Computed values

According to harmonic transition-state theory on RPBE//rev-vdW-DF2, the reaction SiH3SiH* → SiH3* + SiH* on Ru/Si-terminated CsCl-type RuSi(110) (remark: a bond is so stretched that an adsorbate may be little more than its pieces) has a log10 of the forward rate constant in s⁻¹ (200 °C) of 6.4, a log10 of the forward rate constant in s⁻¹ (300 °C) of 7.5 and a log10 of the forward rate constant in s⁻¹ (400 °C) of 8.3.